Simulation summary

Compound, Space group, Theory, Result
Zr2BS MAX phase, -, r2SCAN, principal component of the electric field gradient at the zirconium site -0.31 ×10²¹ V/m²; asymmetry parameter of the electric field gradient at Zr 0.00; Zr NQCC (absolute value) 1.30 MHz; position of the highest-frequency peak in the zirconium NQR spectrum 0.391 MHz; principal component of the electric field gradient at the boron site 0.16 ×10²¹ V/m²; asymmetry parameter of the electric field gradient at B 0.00
orthorhombic CsCdCmSe3, Cmcm, r2SCAN+rVV10, principal component of the electric field gradient at the cesium site 4.42 ×10²¹ V/m²; asymmetry parameter of the electric field gradient at Cs 0.21; Cs NQCC (absolute value) 0.367 MHz; position of the highest-frequency peak in the cesium NQR spectrum 0.078 MHz; principal component of the electric field gradient at the cadmium site -7.50 ×10²¹ V/m²; asymmetry parameter of the electric field gradient at Cd 0.04
orthorhombic La-Rh-Pd compound La2RhPd, Amm2, r2SCAN, principal component of the electric field gradient at the rhodium site -2.18 ×10²¹ V/m²; asymmetry parameter of the electric field gradient at Rh 0.69; principal component of the electric field gradient at the palladium site 6.81 ×10²¹ V/m²; asymmetry parameter of the electric field gradient at Pd 0.06; Pd NQCC (absolute value) 109 MHz; position of the highest-frequency peak in the palladium NQR spectrum 32.6 MHz
monoclinic AgSrSbSe3, P21/m, r2SCAN+rVV10, principal component of the electric field gradient at the silver site 3.45 ×10²¹ V/m²; asymmetry parameter of the electric field gradient at Ag 0.13; principal component of the electric field gradient at the strontium site 3.36 ×10²¹ V/m²; asymmetry parameter of the electric field gradient at Sr 0.08; Sr NQCC (absolute value) 24.8 MHz; position of the highest-frequency peak in the strontium NQR spectrum 4.13 MHz
monoclinic TlSe2Cl6, C2/c, r2SCAN+rVV10, principal component of the electric field gradient at the thallium site -5.24 ×10²¹ V/m²; asymmetry parameter of the electric field gradient at Tl 0.99; principal component of the electric field gradient at the selenium site -79.9 ×10²¹ V/m²; asymmetry parameter of the electric field gradient at Se 0.08
rhombohedral MgCd4Se5 (magnesium cadmium selenide), R3m, r2SCAN+rVV10, principal component of the electric field gradient at the magnesium site 0.051 ×10²¹ V/m²; asymmetry parameter of the electric field gradient at Mg 0.00; Mg NQCC (absolute value) 0.247 MHz; position of the highest-frequency peak in the magnesium NQR spectrum 0.074 MHz
trigonal CsPbRhCl6 (cesium lead rhodium chloride), P312, r2SCAN+rVV10, principal component of the electric field gradient at the cesium site -5.39 ×10²¹ V/m²; asymmetry parameter of the electric field gradient at Cs 0.00; Cs NQCC (absolute value) 0.447 MHz; position of the highest-frequency peak in the cesium NQR spectrum 0.096 MHz; principal component of the electric field gradient at the lead site 13.6 ×10²¹ V/m²; asymmetry parameter of the electric field gradient at Pb 0.00
CaAgRhF6, P42nm, r2SCAN, principal component of the electric field gradient at the silver site -2.45 ×10²¹ V/m²; asymmetry parameter of the electric field gradient at Ag 0.82; principal component of the electric field gradient at the calcium site 1.61 ×10²¹ V/m²; asymmetry parameter of the electric field gradient at Ca 0.13; Ca NQCC (absolute value) 1.59 MHz; position of the highest-frequency peak in the calcium NQR spectrum 0.340 MHz
tetragonal HfK2I2Br4, I4/mmm, r2SCAN+rVV10, principal component of the electric field gradient at the bromine site 11.0 ×10²¹ V/m²; asymmetry parameter of the electric field gradient at Br 0.34; Br NQCC (absolute value) 81.8 MHz; position of the highest-frequency peak in the bromine NQR spectrum 41.7 MHz
monoclinic C15H16N2OS, P21, r2SCAN+rVV10, principal component of the electric field gradient at the oxygen site -13.9 ×10²¹ V/m²; asymmetry parameter of the electric field gradient at O 0.07; O NQCC (absolute value) 8.61 MHz; position of the highest-frequency peak in the oxygen NQR spectrum 2.58 MHz; principal component of the electric field gradient at the sulfur site -20.3 ×10²¹ V/m²; asymmetry parameter of the electric field gradient at S 0.79
L12 HgTi3, -, r2SCAN, principal component of the electric field gradient at the titanium site -0.39 ×10²¹ V/m²; asymmetry parameter of the electric field gradient at Ti 0.00; Ti NQCC (absolute value) 2.35 MHz; position of the highest-frequency peak in the titanium NQR spectrum 0.504 MHz; principal component of the electric field gradient at the mercury site 0.00 ×10²¹ V/m²
tetragonal Cs2CaEuSb2 (cesium calcium europium antimonide), P-4m2, r2SCAN+rVV10, principal component of the electric field gradient at the cesium site 0.58 ×10²¹ V/m²; asymmetry parameter of the electric field gradient at Cs 0.66; Cs NQCC (absolute value) 0.048 MHz; position of the highest-frequency peak in the cesium NQR spectrum 0.010 MHz; principal component of the electric field gradient at the calcium site 1.72 ×10²¹ V/m²; asymmetry parameter of the electric field gradient at Ca 0.00